{"compound": "HfTi3Ge2C6", "space_group": "P3m1", "system": "on the lattice of HfTi3Si2C6", "method": "r2SCAN", "mean nearest-neighbour distance [angstrom]": 1.995, "Ge-site bond length averaged over the 4 nearest neighbours [angstrom]": 1.984}
{"compound": "Zr8LiPdAg2", "space_group": "I4/mmm", "system": "under +1.5% shear between [100] and [001]", "method": "r2SCAN", "mean nearest-neighbour distance [angstrom]": 2.955, "shortest Zr–neighbor distance in the first coordination shell [angstrom]": 2.914, "distance from Zr to its farthest first-shell neighbor [angstrom]": 3.254}
{"compound": "ScGa2AlN4", "space_group": "P-42m", "system": "-2.4% biaxial strain parallel to (100), zero out-of-plane strain", "method": "r2SCAN", "mean nearest-neighbour distance [angstrom]": 1.912, "shortest Al–neighbor distance in the first coordination shell [angstrom]": 1.875, "distance from Al to its farthest first-shell neighbor [angstrom]": 1.875}
{"compound": "CsSrTlI6", "space_group": "P312", "system": "in the CsSrInI6 lattice", "method": "r2SCAN", "mean nearest-neighbour distance [angstrom]": 3.141, "Tl-site bond length averaged over the 6 nearest neighbours [angstrom]": 3.023}
{"compound": "KTiO3", "space_group": "C2/m", "system": "on the lattice of KHfO3", "method": "HSE06", "mean nearest-neighbour distance [angstrom]": 1.901, "Ti-site bond length averaged over the 6 nearest neighbours [angstrom]": 2.074}
{"compound": "HfZrGe2O8", "space_group": "I-4m2", "system": "+1.6% biaxial strain parallel to (100), zero out-of-plane strain", "method": "r2SCAN", "mean nearest-neighbour distance [angstrom]": 1.820, "shortest Ge–neighbor distance in the first coordination shell [angstrom]": 1.756, "distance from Ge to its farthest first-shell neighbor [angstrom]": 1.760}
{"compound": "AuSbO4", "space_group": "I-4", "method": "HSE06", "mean nearest-neighbour distance [angstrom]": 1.909, "lattice parameter c [angstrom]": 4.809, "Sb-site bond length averaged over the 4 nearest neighbours [angstrom]": 1.896}
{"compound": "PtPd", "space_group": "P63/mmc", "system": "in the PtAu lattice", "method": "r2SCAN", "mean nearest-neighbour distance [angstrom]": 2.810, "Pd-site bond length averaged over the 12 nearest neighbours [angstrom]": 2.849}
{"compound": "zinc metatitanate", "space_group": "Pnma", "system": "in the ZnZrO3 lattice", "method": "r2SCAN", "mean nearest-neighbour distance [angstrom]": 1.970, "Ti-site bond length averaged over the 6 nearest neighbours [angstrom]": 2.024}
{"compound": "ordered Ge0.125Si0.875", "space_group": "Pmm2", "system": "[001] axis strained by +3%, remaining dimensions unchanged", "method": "r2SCAN", "mean nearest-neighbour distance [angstrom]": 2.382, "shortest Si–neighbor distance in the first coordination shell [angstrom]": 2.374, "distance from Si to its farthest first-shell neighbor [angstrom]": 2.423}
{"compound": "InGa6P5As2", "space_group": "R3m", "system": "-2.25% uniaxial strain along [11-20], other dimensions held", "method": "HSE06", "mean nearest-neighbour distance [angstrom]": 2.383, "shortest As–neighbor distance in the first coordination shell [angstrom]": 2.408, "distance from As to its farthest first-shell neighbor [angstrom]": 2.522}
{"compound": "La6IrO12", "space_group": "R-3", "system": "[0001] axis strained by +2.4%, remaining dimensions unchanged", "method": "HSE06", "mean nearest-neighbour distance [angstrom]": 2.193, "shortest La–neighbor distance in the first coordination shell [angstrom]": 2.335, "distance from La to its farthest first-shell neighbor [angstrom]": 2.769}
{"compound": "orthorhombic ruthenium diboride", "system": "+1% biaxial strain parallel to (010), zero out-of-plane strain", "method": "r2SCAN", "mean nearest-neighbour distance [angstrom]": 1.939, "shortest Ru–neighbor distance in the first coordination shell [angstrom]": 2.169, "distance from Ru to its farthest first-shell neighbor [angstrom]": 2.300}
{"compound": "WAl", "space_group": "P4/nmm", "system": "in the WSi lattice", "method": "r2SCAN", "mean nearest-neighbour distance [angstrom]": 2.612, "Al-site bond length averaged over the 14 nearest neighbours [angstrom]": 2.811}
{"compound": "ZnScZr2", "space_group": "P4mm", "system": "in the MgScZr2 lattice", "method": "r2SCAN", "mean nearest-neighbour distance [angstrom]": 3.075, "Zn-site bond length averaged over the 12 nearest neighbours [angstrom]": 3.094}
{"compound": "K2BiRuO6", "space_group": "Fm-3m", "method": "r2SCAN", "mean nearest-neighbour distance [angstrom]": 2.144}
{"compound": "LiGaC", "space_group": "F-43m", "system": "on the lattice of LiAlC", "method": "r2SCAN", "mean nearest-neighbour distance [angstrom]": 2.120, "Ga-site bond length averaged over the 4 nearest neighbours [angstrom]": 2.120}
{"compound": "Al4SiC4", "space_group": "P63mc", "system": "+3% uniaxial strain along [1-100], other dimensions held", "method": "HSE06", "mean nearest-neighbour distance [angstrom]": 1.944, "shortest Al–neighbor distance in the first coordination shell [angstrom]": 1.913, "distance from Al to its farthest first-shell neighbor [angstrom]": 2.213}
{"compound": "aluminum monoxycarbide", "space_group": "I-42d", "system": "[100] axis strained by +2%, remaining dimensions unchanged", "method": "r2SCAN", "mean nearest-neighbour distance [angstrom]": 1.932, "shortest Al–neighbor distance in the first coordination shell [angstrom]": 1.918, "distance from Al to its farthest first-shell neighbor [angstrom]": 1.982}
{"compound": "Ta2ZrN3", "space_group": "P63/mmc", "system": "in the Ta2NbN3 lattice", "method": "r2SCAN", "mean nearest-neighbour distance [angstrom]": 2.202, "Zr-site bond length averaged over the 6 nearest neighbours [angstrom]": 2.305}
{"compound": "magnesium metagermanate ilmenite", "system": "[0001] axis strained by -3%, remaining dimensions unchanged", "method": "r2SCAN", "mean nearest-neighbour distance [angstrom]": 1.881, "shortest O–neighbor distance in the first coordination shell [angstrom]": 1.852, "distance from O to its farthest first-shell neighbor [angstrom]": 2.137}
{"compound": "TiPtS4", "space_group": "P-3m1", "system": "in the TiPtSe4 lattice", "method": "r2SCAN+D3(BJ)", "mean nearest-neighbour distance [angstrom]": 2.446, "S-site bond length averaged over the 3 nearest neighbours [angstrom]": 2.446}
{"compound": "CdHOBr", "space_group": "P63mc", "system": "+4.5% biaxial strain parallel to (0001), zero out-of-plane strain", "method": "r2SCAN", "mean nearest-neighbour distance [angstrom]": 1.802, "shortest Cd–neighbor distance in the first coordination shell [angstrom]": 2.379, "distance from Cd to its farthest first-shell neighbor [angstrom]": 2.379}
{"compound": "palladium tetrafluoride", "space_group": "Fdd2", "system": "+2.4% biaxial strain parallel to (001), zero out-of-plane strain", "method": "r2SCAN", "mean nearest-neighbour distance [angstrom]": 1.889, "shortest Pd–neighbor distance in the first coordination shell [angstrom]": 1.843, "distance from Pd to its farthest first-shell neighbor [angstrom]": 2.048}